orthorhombic PdPtSn₈ in C222 by DFT-PBE (remark: doubtful) -> near-Fermi-level density of states (DOS, window half-width ≈ 0.4 eV) 0.432 states/eV per atom
orthorhombic ordered CuSe₀.₅Te₀.₅ in Pmm2 by DFT (LDA) -> near-Fermi-level density of states (DOS, window half-width ≈ 0.4 eV) 0.484 states/eV per atom
dreyerite (BiVO₄), (110) facet, thickness t = 10.5 Å by vdW-DF -> E_vac − E_VBM 7.57 eV
trigonal CoPd in P3m1 by DFT-PBEsol -> length of lattice vector a 2.645 Å, cell parameter along the c axis 16.79 Å